Computed values

Calculations on C_O + H near the interface of amorphous SiO2 on amorphous InGaZnO4 (d_int = 2.2 Å (in a-InGaZnO4, from interface #2)) with HISS (remark: one site in one model; one charge is only metastable; the glass itself may hold the carrier; the passivant doesn't stay bonded at the defect; includes a wider rearrangement of the stack; an unsure charge correction; the same calculation in HSE06 missed its lab check) yield a transition level above valence band of amorphous InGaZnO4 (+7/+5) of 3.93 eV.
With HISS, we obtain for an O vacancy with added H and F near the interface of amorphous Al2O3 on amorphous InGaZnO4 (5.1 Å into the amorphous Al2O3 from interface 1) (remark: one site in one model; one charge is only metastable; the same calculation in HSE06 missed its lab check) a transition level above valence band of amorphous InGaZnO4 (+2/+1) of 6.46 eV and a transition level above valence band of amorphous InGaZnO4 (+2/0) of 4.20 eV.
With HISS, we obtain for interstitial oxygen near the interface between amorphous HfO2 and the underlying amorphous InGaZnO4 (depth 1.6 Å in a-InGaZnO4 from interface 1, coordination: 1 In + 1 O + 1 Zn (q = 0), 1 Hf + 1 In + 1 Zn (q = -2)) (remark: one site in one model; a metastable level in HSE06; the glass itself may hold the carrier; the same calculation in HSE06 missed its lab check) a transition level above valence band of amorphous InGaZnO4 (0/-1) of 2.77 eV.